{"formula": "cubic Y2O3", "sg": "Ia-3", "case": "Pb_Y defect, lattice site of multiplicity 8 and Wyckoff letter a, bonded to 6 O, bond lengths averaging 2.28 Å", "xc": "r²SCAN", "distance from the Pb atom to its nearest neighbour, O (charge +1) [Å]": 2.21, "displacement of the Pb atom from the lattice site (charge +1) [Å]": 0.00, "distance from the Pb atom to its nearest neighbour, O (charge -2) [Å]": 2.51, "displacement of the Pb atom from the lattice site (charge -2) [Å]": 0.33, "distance from the Pb atom to its nearest neighbour, O (charge -3) [Å]": 2.48, "displacement of the Pb atom from the lattice site (charge -3) [Å]": 0.61}